lateral C diffusion within the coincidence-lattice interface of Ir(111) on Ti-terminated TiN(111), coincidence-site match of 16:13 surface cells, θ = 13.9°, TiN strain 0.8%, 0.8%
functional: DFT-r2SCAN
remark: this method missed its lab check; an idealized interface
barrier to interstitial diffusion of C along [-101]: 2.74 eV
barrier to interstitial diffusion of C along [1-21]: 2.74 eV